Computed values

HSE06 gives Na2SiO3 (Cmc21) a theoretical minimum direct band gap of 6.16 eV.